Simulation summary

r2SCAN meta-GGA predicts that SrNiAl9 [P63/mmc] has a Sr 4d partial density of states at the Fermi level per eV per Sr atom of 0.30, a Ni 3d partial density of states at the Fermi level per eV per Ni atom of 0.22 and an Al 3p partial density of states at the Fermi level per eV per Al atom of 0.19. r2SCAN meta-GGA gives tetragonal CaZnPF [P4/nmm] an elastic stiffness C11 of 165 GPa, an elastic stiffness C12 of 25.9 GPa, an elastic stiffness C13 of 40.4 GPa, an elastic stiffness C33 of 107 GPa, an elastic stiffness C44 of 32.4 GPa and an elastic stiffness C66 of 27.0 GPa. r2SCAN+rVV10 predicts that orthorhombic Eu$_{2}$SnS$_{4}$ [Pbam] has an ε″ (interband, 3 eV) of 3.8 and an ε″ (interband, 5 eV) of 6.5. r2SCAN+rVV10 predicts that hexagonal LaMg$_{3}$Bi$_{3}$ [P6$_{3}$/m] has an electron eff. mass (ab plane) of 2.8 m_e and an electron effective mass m$_{e}$* along the c direction of 0.27 m_e.